| compound | symmetry | case | theory | remark | result |
|---|---|---|---|---|---|
| Zr4RhGe | I422 | (100) surface, 9.8 Å film | HSE06 | doubtful: it includes the strain energy of another functional's geometry | surface energy 2.1 J m-2 |
| Rb8Na4Bi3As | Imm2 | - | PBEsol | - | G_VRH 7.52 GPa; E_VRH 18.81 GPa; maximum zone-centre vibrational frequency of the computational cell 146.9 cm-1; energy relative to the composition-weighted average of Rb2NaBi and Rb2NaAs in their P63/mmc forms 6.667 meV/atom; Poisson's ratio νH in the Hill approximation 0.251; longitudinal wave velocity of the polycrystalline aggregate 2.447 km/s |
| ZrTiGeSi3 | C2221 | neutral Zr-on-Ge antisite, 36-atom cell | HSE06 | - | electronic DOS in a window of about ±0.4 eV centered on the Fermi energy 0.322 states/eV per atom |
| Mg4Pt5Cu | P4/mmm | - | PBEsol | - | V/N 15 Å3/atom |
| Zr3VTe8 | R-3m | nanosheet, 2 layers | LDA | - | vacuum work function 5.2 eV |
| Zr5TiN6 | C2/m | - | r2SCAN | - | cell length a 5.556 angstrom; unit-cell edge length b 9.629 angstrom; cell parameter along the c axis 5.553 angstrom |
| Mg3Ir2RhGa3 | P-62m | (10-10) surface, 18.8 Å film | MS1 | - | electronic DOS in a window of about ±0.2 eV centered on the Fermi energy 0.387 states/eV per atom |
| IrCo4Ni3 (11-20) | P3m1 | 3.8 Å film | r2SCAN | doubtful: the cell isn't fully relaxed | surface energy 2.5 J m-2 |